Calculated properties

a short-circuited TiN(111)/Hf₀.₅Zr₀.₅O₂(001)/TiN(111) capacitor with a polar Pca2_1 film and Ti-terminated electrodes (8 cation planes thick, ordered alloy, rock-salt TiN strained to fit the film, abrupt single-domain model, polarization counted from cubic fluorite, with 1/2 O added for each outermost cation at its top interface, polarized away from the top interface, at the interface that the polarization points toward) was studied in r2SCAN+rVV10 (remark: not checked against measurements; the film became distorted at an interface; the film reconstructed here), where its d(outermost film cations–first electrode plane) equals 2.63 Å, its rumpling of the electrode's first atomic plane equals 0.20 Å, its σ_Bader (electrode half next to the interface) equals 5.91 e/nm², its mean Bader charge on the outermost oxygen atoms of the film equals -1.41 e and its height of the film's outermost O atom relative to its last cation plane equals 1.54 Å.